When the gas-phase reaction RuBr → Ru + Br is calculated with a collision-limit estimate on PBE0-D3(BJ) (remark: not checked against measurements; spin-orbit coupling is treated only roughly), the common logarithm of an upper bound on the high-pressure-limit rate constant in s⁻¹ at 200 °C is -18.2, the common logarithm of an upper bound on the high-pressure-limit rate constant in s⁻¹ at 300 °C is -12.5 and the common logarithm of an upper bound on the high-pressure-limit rate constant in s⁻¹ at 400 °C is -8.4.

When Co on Mg's site in MgO [Fm-3m] is calculated with DD-RSH-CAM (remark: a charge may not be stable; the carriers may be the host's own; this method missed its lab check), the most positive stable charge state is 3 e.

We ran r2SCAN+rVV10 on one NH3 molecule in densified SiO2 glass (static structure, most stable location in one simulation box, center-to-nearest-atom distance in undisturbed glass: 1.84 Å, shortest contact: H···O 1.84 Å) (remark: the glass is a bond-switching model) and found that its harmonic wavenumber ν̃ of the highest-frequency guest mode in a rigid glass matrix is 3490 cm⁻¹, its harmonic vibrational frequency of the guest's 2nd highest mode with the glass atoms frozen is 3400 cm⁻¹, its ω_harm of the guest (3rd highest mode, fixed host) is 3330 cm⁻¹, its guest harm. vib. freq. (4th highest, glass fixed) is 1650 cm⁻¹, its guest harm. vib. freq. (5th highest, glass fixed) is 1610 cm⁻¹ and its guest harm. vib. freq. (6th highest, glass fixed) is 1350 cm⁻¹.

When an unsupported 12-cation-layer ZrO2 (101) slab cleaved from the centrosymmetric orthorhombic Pbcn phase (indexed with a = 5.0 Å, b = 5.6 Å, c = 5.2 Å, no adsorbates) is calculated with PBEsol on r2SCAN+rVV10 geometries (remark: not checked against measurements; the Pbcn crystal isn't quite a minimum; the film left that phase as it relaxed, and what it became depends on the search), the surface excess energy per unit area relative to the parent crystal, averaged over both sides is 0.897 J m-2, the ΔE_tot w.r.t. the bulk P21/c phase is 348.8 meV per cation and the absolute vacuum-level difference between the two surfaces is 0.00 eV.

When the band of the antisymmetric P-H stretch of PH2 bonded to Si (one mode per cell) at the reacting site after the step PH3(g) → PH2* + H* (at two neighbouring top atoms (bare Si and bare Si)) on Si(111) with adsorbed H covering the rest of the surface (supercell cross-section 1.2 nm²) is calculated with r2SCAN+rVV10 (remark: not checked against measurements; this method's intensities are noisy on Si and Ge, and weak ones by twofold or more; the product may have lower forms), the surface-normal component of the infrared intensity per cell is 0.0 km/mol.

When the aqueous-phase F⁻ attack that cleaves the Si–N bond of the SiN_x model cluster SiF3-NHSiH3 (no further explicit waters, etchant at 1 mol/L, associative path) is calculated with r2SCAN-D4/SMD//B3LYP-D4 (remark: this method missed its lab check; rough, as its top isn't a saddle; with so few waters the separated reactants lie too high, so the etchant seems too reactive; ωB97M-V's Si-N barriers are far below those from measured etch rates), the ΔG‡ at 25 °C (maximum rise in G from the reactants or any prior minimum) is 213.0 kJ mol⁻¹ and the decadic logarithm of the Eyring–Polanyi rate per bond in s⁻¹ at 25 °C with etchant at 1 mol dm⁻³ is -24.5.

We ran ωB97M-V without VV10//ωB97X-D3(BJ) on gaseous AlBr3(NCMe) (name: (acetonitrile)tribromoaluminium) (remark: not checked against measurements) and found that its mean static electronic polarisability is 17.7 Å3.

We ran r2SCAN + harmonic transition-state theory on an O vacancy near the interface of Al2O3 on Al0.25Ga0.75N(0001) (0.8 Å into the amorphous Al2O3 from interface 1, the Ga face, (0001), of Al0.25Ga0.75N against Al2O3, total charge 0, reaction: the O vacancy + H2 → 2 H on its cations) (remark: one path at one site in one model; an end point may not be fully relaxed; more than one step, with one saddle converged; only H's modes are counted; no tunnelling; not checked against measurements) and found that its forward H/D kinetic isotope effect at 125 °C is 4.4 and its forward H/D kinetic isotope effect at 400 °C is 2.8.

When a Zn atom (bonded to 4 O; 2.97 Å from the defect) at interstitial H (charge +1; as a hydroxyl; nearest metals Zn at 2.2 Å, Ga at 2.5 Å, In at 2.6 Å, In at 2.9 Å and In at 2.9 Å) in amorphous In-Ga-Zn-O (In:Ga:Zn = 3:1:2) is calculated with DFT (r2SCAN) (remark: not checked against measurements; a learned potential made the glass; without the cell's charged background, about 0.2 eV higher per unit of positive charge; with the core hole its sign may differ), the Zn 1s binding energy shift without final-state effects, relative to the Zn average in the defect-free film is 0.28 eV and the Zn 1s binding energy shift without final-state effects, relative to the same atom in the absence of the defect is 0.31 eV.

We ran DFT (r2SCAN) on a free-standing 1.36 nm thick (110) film of WSi2 [I4/mmm] (6 atomic layers, 300 K, current along [1-1-1], by projection on atomic spheres) and found that its relative contribution of atomic layer 1 from the top (tungsten and silicon) to the ballistic conductance is 29.7 %, its relative contribution of atomic layer 2 from the top (tungsten and silicon) to the ballistic conductance is 10.0 % and its relative contribution of atomic layer 3 from the top (tungsten and silicon) to the ballistic conductance is 10.2 %.

We ran r2SCAN-D4/SMD//B3LYP-D4 with 12 explicit outer waters on the complex formation step CH4N2O + [Al(H2O)6]³⁺ ⇌ [Al(CH4N2O)(H2O)5]³⁺ + H2O in aqueous medium (ligand, in any protonation state: urea) (remark: the same calculation in ωB97M-V/SMD missed its lab check; the method's mean absolute error on like measurements is 1.9 log units) and found that its log10 of the stability constant at 25 °C is 0.6.

When a free-standing wire, 1.56 nm across and running along [111], of Al1 Ir1 [Pm-3m, #221] (Al37Ir37 per period, 74 atoms in total) is calculated with DFT (r2SCAN) (remark: not checked against measurements), the per-atom excess energy E_exc vs. bulk (0 K) is 0.519 eV atom⁻¹ and the excess energy per unit nominal surface area at 0 K is 2.42 J m-2.

When a Zn atom (bonded to 5 O; 3.61 Å from the defect) at an O vacancy holding one H (charge +1; as H on metal; the missing O was bonded to 2 In, 1 Ga and 1 Zn; nearest metals Ga at 1.8 Å, In at 2.2 Å, In at 2.6 Å, Zn at 3.6 Å and Zn at 3.7 Å) in InGaZnO4 (amorphous, low density, 5.53 g/cm³) is calculated with DFT (r2SCAN) (remark: such values missed their lab check; a learned potential made the glass; includes a lasting rearrangement of the glass), the ⁶⁷Zn quadrupole coupling C_Q (eQV_zz/h) is -18.1 MHz and the η_Q is 0.40.

When Zn(C2H5)2* → Zn(C2H5)* + C2H5* on Mo(110) is calculated with optB88-vdW//rev-vdW-DF2 (remark: the same calculation in rev-vdW-DF2 missed its lab check; the saddle has no imaginary mode on a rigid slab; it probably has a faster way to split), the E_TS − E_IS, with the adsorbed reactant as initial state is 0.01 eV and the transition-state energy referenced to the vapour-phase reactant is -1.70 eV.

We ran DFT (r2SCAN) on an oxygen–titanium defect pair (O_i–Ti_Hf) in monoclinic HfO2 [P2_1/c, #14] (q = +2, point group C1) and found that its mean O–O distance (defect O to 2 neighbours) is 1.468 angstrom and its total spin moment m_spin is 0 μB.

When an isolated pair of neutral Br and Os atoms (lowest electronic state found, relative to the separate atoms) is calculated with scalar-relativistic ωB97M-V (remark: not checked against measurements; lacks spin-orbit coupling, which matters here), the interaction energy at a separation of 1.1 Å is 134.5 eV, the interaction energy at a separation of 1.2 Å is 84.37 eV, the interaction energy at a separation of 1.3 Å is 52.87 eV, the interaction energy at a separation of 1.4 Å is 32.80 eV, the interaction energy at a separation of 1.5 Å is 19.91 eV and the interaction energy at a separation of 1.6 Å is 11.27 eV.

When HfO2:Zr (Pca2₁, Zr on 50% of cation sites) (zero stress, single Hf16Zr16O64 SQS, single domain, axis 1 ∥ long axis, axis 3 ∥ P (fluorite reference)) is calculated with DFT (r2SCAN) (remark: not checked against measurements), the piezoelectric coefficient e33 is -1.37 C/m2, the piezoelectric coefficient e31 is -1.87 C/m2, the piezoelectric coefficient e32 is -1.66 C/m2, the piezoelectric coefficient e15 is -0.30 C/m2 and the piezoelectric coefficient e24 is 0.68 C/m2.

When the reaction TiCl3(NH2)(g) → TiCl3(g) + NH2(g) is calculated with ωB97M-V//ωB97X-D3(BJ) (remark: not checked against measurements; unsure, as CCSD(T) disagrees), the bond dissociation energy at 0 K is 3.20 eV.

When the reaction Al* + F* + SiH4(g) → AlH* + SiH3F(g) at a top Al atom (originally bonded to 2 O and 2 F) on F-covered amorphous Al2O3 (7.2 F atoms/nm²) (1.11 nm^2 surface supercell) is calculated with HSE06-D3(BJ)//r2SCAN+rVV10 (remark: not checked against measurements; one patch of a glass that a learned potential made; the surface is metastable, as it has a lower form), the energy of reaction for ligand uptake is 0.63 eV.

We ran PBEsol on HSE06 geometries on aluminum at the titanium position (Al_Ti) in tetragonal SrTiO3 (charge 0, spin 1/2, about C1 symmetry, nucleus: Ti with 6 O at 1.82 to 2.16 Å, 2.16 Å from the atom with the most spin) (remark: this charge is never the stable one; some of the distortion may be the host's own) and found that its isotropic hyperfine parameter a for ⁴⁷Ti is 1.64 MHz, its dipolar hyperfine constant T for ⁴⁷Ti (A∥ = a_iso + 2T) is -0.08 MHz and its Voronoi atomic spin population ρ is -0.015 electrons.

We ran ωB97M-V//ωB97X-D3(BJ) on the gas-phase dissociation SnF4(py)⁺ (in loosely held pieces) → SnF4⁺ + pyridine (py: pyridine) (remark: not checked against measurements) and found that its E_diss at 0 K is 5.13 eV.

We ran hybrid DFT (HSE06) on H_i defect in amorphous In-Ga oxide, cation ratio In:Ga = 1:2 (Δμ = 0 relative to ½H2, E_F = CBM, sample 6 with 180 atoms) (remark: a learned potential made the glass; the activation energy is too high, to judge by measurements) and found that its combined formation (lowest) and long-range migration energy, E_f + E_b, in the +1 charge state is 0.51 eV.

We ran hybrid DFT (HSE06) on an Al atom (bonded to 4 O at 1.74 to 1.96 Å; 1.7 Å from the defect's centre; 3.4 Å into the amorphous Al2O3 from the interface) at an O vacancy (charge 0; 5.1 Å into the amorphous Al2O3 from the interface) in a stack of amorphous Al2O3 film on amorphous InGaZn4O7 (remark: one small model of the interface) and found that its ground-state IAO charge of Al is 1.05 e.

When gaseous SeO2F⁻ (singlet, anion of: fluorodioxoselenium) is calculated with ωB97X-D3(BJ), the Se(center)–O(ligand) distance is 1.624 angstrom, the d(Se–F) is 1.849 angstrom, the ∠F–Se–O is 100 ° and the bond angle ∠(O–Se–O) is 111 °.